Calculated properties

A (100) slab of Ag1 Au4 Pd4 [I4/mmm] (d_slab = 8.4 Å) was studied in PET-MAD-S 1.6 (machine-learned potential), where its surface energy equals 1.45 J/m^2.
Within HSE06 hybrid DFT, the (110) surface of HfZrCoNi [Amm2] (5.0 Å film) (remark: doubtful: it includes the strain energy of another functional's geometry) is found to have a surface energy of 1.88 J/m^2.